Calculations on Rh(211) with adsorbed cyclo-CH$_{2}$CH$_{2}$CH$_{2}$CHCH with rev-vdW-DF2 yield a closest C(ads)–Rh(surf) contact of 2.11 angstrom and a d$_{max}$(C-C) within the adsorbate of 1.54 angstrom.